Computed values

* Na$_2$ZnIn$_3$ [R-3m]: r2SCAN meta-GGA E$_p$,mid/E$_p$,max of the three principal plasma energies 1, flat-surface absorptance averaged over the solar spectrum 19 %, visible light transmittance of a film 200 nm thick 0.00 %, plasmonic quality factor −ε$_1$/ε$_2$ at 555 nm 2.08, optical reflectivity at a wavelength of 555 nm 82 %, ΔR between polarizations at 555 nm 8 points
* Mg2Zn17 [R-3m]: r2SCAN meta-GGA E$_p$,mid/E$_p$,max of the three principal plasma energies 1, flat-surface absorptance averaged over the solar spectrum 20 %, visible light transmittance of a film 200 nm thick 0.00 %, plasmonic quality factor −ε$_1$/ε$_2$ at 555 nm 1.05, optical reflectivity at a wavelength of 555 nm 79 %, ΔR between polarizations at 555 nm 1 points
* Hf9W4S [P63/mmc]: r2SCAN meta-GGA E$_p$,mid/E$_p$,max of the three principal plasma energies 0.84, flat-surface absorptance averaged over the solar spectrum 44 %, visible light transmittance of a film 200 nm thick 0.00 %, plasmonic quality factor −ε$_1$/ε$_2$ at 555 nm 0.00, optical reflectivity at a wavelength of 555 nm 54 %, ΔR between polarizations at 555 nm 0 points
* Sc$_4$GaTe$_3$ [P2/c]: r2SCAN+rVV10 E$_p$,mid/E$_p$,max of the three principal plasma energies 0.96, flat-surface absorptance averaged over the solar spectrum 58 %, visible light transmittance of a film 10 nm thick 42 %, plasmonic quality factor −ε$_1$/ε$_2$ at 633 nm 0.00, optical reflectivity at a wavelength of 633 nm 39 %, ΔR between polarizations at 633 nm 5 points
* Hg$_8$Bi [I4/mmm]: r2SCAN+rVV10 E$_p$,mid/E$_p$,max of the three principal plasma energies 0.86, flat-surface absorptance averaged over the solar spectrum 29 %, visible light transmittance of a film 10 nm thick 17 %, plasmonic quality factor −ε$_1$/ε$_2$ at 532 nm 0.51, optical reflectivity at a wavelength of 532 nm 66 %, ΔR between polarizations at 532 nm 7 points
* ScCrC$_2$ [Pmmn]: r2SCAN meta-GGA E$_p$,mid/E$_p$,max of the three principal plasma energies 0.66, flat-surface absorptance averaged over the solar spectrum 51 %, visible light transmittance of a film 10 nm thick 35 %, plasmonic quality factor −ε$_1$/ε$_2$ at 633 nm 0.00, optical reflectivity at a wavelength of 633 nm 47 %, ΔR between polarizations at 633 nm 11 points
* La$_2$Pt$_4$AlSi$_3$ [P-4m2]: r2SCAN meta-GGA E$_p$,mid/E$_p$,max of the three principal plasma energies 1, flat-surface absorptance averaged over the solar spectrum 42 %, visible light transmittance of a film 200 nm thick 0.00 %, plasmonic quality factor −ε$_1$/ε$_2$ at 555 nm 0.00, optical reflectivity at a wavelength of 555 nm 40 %, ΔR between polarizations at 555 nm 13 points
* SrBiSb [Cmcm]: r2SCAN+rVV10 E$_p$,mid/E$_p$,max of the three principal plasma energies 0.90, flat-surface absorptance averaged over the solar spectrum 39 %, visible light transmittance of a film 10 nm thick 36 %, plasmonic quality factor −ε$_1$/ε$_2$ at 1064 nm 0.63, optical reflectivity at a wavelength of 1064 nm 73 %, ΔR between polarizations at 1064 nm 32 points
* Na$_3$Cd$_{11}$ [Immm]: r2SCAN+rVV10 E$_p$,mid/E$_p$,max of the three principal plasma energies 0.86, flat-surface absorptance averaged over the solar spectrum 22 %, visible light transmittance of a film 10 nm thick 25 %, plasmonic quality factor −ε$_1$/ε$_2$ at 633 nm 1.15, optical reflectivity at a wavelength of 633 nm 77 %, ΔR between polarizations at 633 nm 3 points
* ThSi2-type YSi2 [I41/amd]: r2SCAN meta-GGA E$_p$,mid/E$_p$,max of the three principal plasma energies 0.85, flat-surface absorptance averaged over the solar spectrum 32 %, visible light transmittance of a film 10 nm thick 23 %, plasmonic quality factor −ε$_1$/ε$_2$ at 633 nm 0.60, optical reflectivity at a wavelength of 633 nm 67 %, ΔR between polarizations at 633 nm 13 points
* Ti3NiAl2N [Fd-3m]: r2SCAN meta-GGA E$_p$,mid/E$_p$,max of the three principal plasma energies 1, flat-surface absorptance averaged over the solar spectrum 45 %, visible light transmittance of a film 10 nm thick 30 %, plasmonic quality factor −ε$_1$/ε$_2$ at 633 nm 0.05, optical reflectivity at a wavelength of 633 nm 52 %, ΔR between polarizations at 633 nm 0 points
* Ti6Sn2N [P-3m1]: r2SCAN meta-GGA E$_p$,mid/E$_p$,max of the three principal plasma energies 0.60, flat-surface absorptance averaged over the solar spectrum 46 %, visible light transmittance of a film 200 nm thick 0.00 %, plasmonic quality factor −ε$_1$/ε$_2$ at 555 nm 0.00, optical reflectivity at a wavelength of 555 nm 46 %, ΔR between polarizations at 555 nm 10 points